With a tunnelling model on r2SCAN (VASP, relaxed, k points: 4), we obtain for the P dopant occupying Si site 2 in layer 3 of an amorphous Ti0.50(Si,Ge)0.50 contact to Si0.5Ge0.5 (2 Ge and 2 Si nearest neighbors, sample 9) a log10 of the contact resistivity in Ω cm² of -9.41.
With BEEF-vdW (VASP, free layers: 2, k points: 12, layers: 4, spin orbit: False), we obtain for oxygen adsorbed on a single atomic layer of aluminum on rhenium (0001) a O adsorption energy at 1/4 ML of -4.38 eV, a O adsorption energy from 1/4 to 1/2 ML of -4.04 eV, a O adsorption energy from 1/2 to 1 ML of -4.55 eV, a change in work function at 1/4 ML of 0.57 eV and a upright O vibration at 1/4 ML of 463 cm⁻¹.
With r2SCAN (VASP, relaxed), we obtain for sample 1 of the contact of amorphous Ni0.50Si0.50 on silicon with Si replaced by B at plane 2, site 1 (4 Si neighbours) a segregation energy from the bulk of -0.459 eV, a shift of the electron barrier of 0.213 eV and a volume added by the dopant of -9.27 Å³.
Calculations on O hopping along O-Si⁴⁺-O in amorphous SiO2, model C (around 60: Si-O-Si 131° and 129°) with PET-MAD (a learned potential) yield a formation energy relative to the atom in crystalline Si of 4.33 eV and an energy change in the hop of 0.177 eV.
Calculations on N migration along the O-Si⁴⁺-O path in amorphous SiO2 (model C, around site 33, Si-O-Si angles 126° and 155°) with HSE06 (CP2K, on a learned potential's structure) yield an energy change in the hop of 0.390 eV and a migration barrier of 3.18 eV.
With r2SCAN, we obtain for a Σ11(113) grain boundary in Rh with P for its tight atom a segregation energy per defect of -0.895 eV, a boundary energy of -0.693 J/m², an excess volume of 1.12 Å and a specific resistance of 0.5851 fΩ m².
With PET-MAD (a learned potential), we obtain for variant 2 of the Ru (10-15) GB a boundary energy of 1.69 J/m² and an excess volume of 0.268 Å.
Calculations on chemisorbed O on 1 ML of Pt on Cu-covered Pd(111) strained by +0.5% with PET-MAD (a learned potential) yield a O adsorption energy at 1/4 ML of -1.88 eV, a O adsorption energy from 1/4 to 1/2 ML of -1.07 eV, a O adsorption energy from 1/2 to 1 ML of 0.0536 eV and a upright O vibration at 1/4 ML of 458 cm⁻¹.
Calculations on B hopping along O-Si⁴⁺-O at a Si(001)/SiO2 interface, model B (around 4: Si-O-Si 125° and 131°) with HSE06 yield a formation energy relative to the atom in crystalline Si of 1.31 eV and an energy change in the hop of 1.46 eV.
With r2SCAN, we obtain for Se substituting for Si on the film side of the interface between Si and amorphous Ti0.50Si0.50 (sample 13, site 1, coordinated by 3 Ti and 3 Si) a volume added by the dopant of -1.35 Å³, an energy left once the dopant is taken out of 0.00089 eV and a volume change left once the dopant is taken out, in size of 0.23 Å³.
With HSE06 + spin-orbit coupling, we obtain for sample 3 of the contact of amorphous Ti0.50Si0.50 on silicon with Si replaced by P at plane 5, site 1 (4 Si neighbours) a segregation energy from the bulk of -0.058 eV and a shift of the electron barrier of -0.586 eV.
Calculations on a Σ3(111) twin boundary in W with H occupying interstitial position 1 with r2SCAN (our DFT code, on a learned potential's structure) yield a specific resistance of 1.520 fΩ m².
With r2SCAN, we obtain for sample 14 of the contact of amorphous Ti0.50Si0.50 on silicon with Si replaced by As at plane 4, site 4 (4 Si neighbours) a volume added by the dopant of 3.57 Å³, an energy left once the dopant is taken out of 0.00033 eV and a volume change left once the dopant is taken out, in size of 0.082 Å³.
With PET-MAD (a learned potential), we obtain for a Σ11(113) grain boundary in Mo with B in hole 1 a segregation energy per defect of -3.04 eV, a boundary energy of 0.295 J/m² and an excess volume of 0.312 Å.
Calculations on O2 on O-covered Rh(111) (θO = 1/2 ML) at a strain of -2% with the mean of r2SCAN and BEEF-vdW yield a O2 dissociation barrier of 0.71 eV, a O2 dissociative adsorption energy of -0.959 eV and a work function before O2 arrives of 6.48 eV.
With OrbMol (a learned potential, on PBE0 structures), we obtain for the C2F4-loss channel of (H3C)3Si–CF2CF3 a barrier of 2.420 eV and a reaction energy of 0.233 eV.